Simulation summary

With r2SCAN molecular dynamics, we obtain for the recoil ejection of HfBr from the surface of Br-substituted a-HfO2 that started with 6.7 OH per nm², with 0.8 Br per nm² replacing OH (outward normal recoil of the entire HfBr group, E = 15.79 eV (6 Hf-O bonds to the substrate, Hf depth 2.37 Å from the topmost atom), 1.19 nm² lateral cell, 0 K, 1 trajectory, ejected fragment = kicked atoms + ligands carried along − any that split off) (remark: may be off, as the trajectory didn't conserve energy well; a learned potential made the glass) a vertical rise of the escaping fragment at 16.3 fs of 0.55 Å, a vertical rise of the escaping fragment at 32.8 fs of 1.04 Å, a vertical rise of the escaping fragment at 50.8 fs of 1.53 Å, a vertical rise of the escaping fragment at 70.3 fs of 2.02 Å, a vertical rise of the escaping fragment at 91.3 fs of 2.52 Å and a vertical rise of the escaping fragment at 118.3 fs of 3.01 Å. With r2SCAN molecular dynamics, we obtain for the recoil ejection of AlCl from the surface of initially bare Al(111), then modified (added Cl: 4.8 per nm²) (kick along the outward normal to the group fragment of 1 Al and 1 Cl as a whole with ligands that it shared with its neighbours, which has 9 Al-Al and 1 Cl-Al bonds to the surface and whose Al lies 5.60 Å below the highest atom, 0.83 nm² cell at 0 K, one trajectory after a recoil of 5.005 eV, the departing fragment being the kicked atoms with any ligands that hung on them, less any that have broken away) a vertical rise of the escaping fragment at 14.52 fs of 0.56 Å, a vertical rise of the escaping fragment at 29.34 fs of 1.07 Å, a vertical rise of the escaping fragment at 45.73 fs of 1.54 Å, a vertical rise of the escaping fragment at 70.41 fs of 2.03 Å, a vertical rise of the escaping fragment at 107.65 fs of 2.52 Å and a vertical rise of the escaping fragment at 205.04 fs of 3.02 Å. With r2SCAN molecular dynamics, we obtain for the recoil ejection of SiF2(NH2)(NH3) from the surface of reconstructed NH2,NH-terminated amorphous Si3N4 after addition of HF at 6.9 per nm² (kick along the outward normal to the group fragment of 1 Si, 2 F, 2 N and 5 H as a whole, which has 1 Si-N bond to the surface and whose Si lies 1.24 Å below the highest atom, 1.16 nm² cell at 0 K, one trajectory after a recoil of 7.98 eV, the departing fragment being the kicked atoms with any ligands that hung on them, less any that have broken away) (remark: may be off, as the trajectory didn't conserve energy well; a learned potential made the glass) a vertical rise of the escaping fragment at 379.7 fs of 3.50 Å. With r2SCAN molecular dynamics, we obtain for the recoil ejection of ZrBr3 from the surface of originally bare monoclinic ZrO2(-111) on which O has been replaced by 2 Br at 6.8 per nm² (outward normal recoil of the entire ZrBr3 group, E = 2.348 eV (3 Zr-Br bonds to the substrate, Zr depth 2.12 Å from the topmost atom), 1.33 nm² lateral cell, 0 K, 1 trajectory, ejected fragment = kicked atoms + ligands carried along − any that split off) (remark: may be off, as the trajectory didn't conserve energy well) a vertical rise of the escaping fragment at 545.03 fs of 3.50 Å and a vertical rise of the escaping fragment at 701.02 fs of 4.00 Å. Calculations on the recoil ejection of Ge from the surface of fluorinated rutile GeO2(110), with 5.6 terminal F and 5.6 bridging F per nm² (kick along the outward normal to the Ge atom, which has 4 Ge-O and 2 Ge-F bonds to the surface and lies 1.96 Å below the highest atom, 1.07 nm² cell at 0 K, one trajectory after a recoil of 17.16 eV, the departing fragment being the kicked atoms with any ligands that hung on them, less any that have broken away) with r2SCAN molecular dynamics yield a vertical rise of the escaping fragment at 8.17 fs of 0.53 Å, a vertical rise of the escaping fragment at 18.05 fs of 1.06 Å, a vertical rise of the escaping fragment at 30.18 fs of 1.57 Å, a vertical rise of the escaping fragment at 42.24 fs of 2.01 Å, a vertical rise of the escaping fragment at 58.76 fs of 2.54 Å and a vertical rise of the escaping fragment at 76.75 fs of 3.05 Å.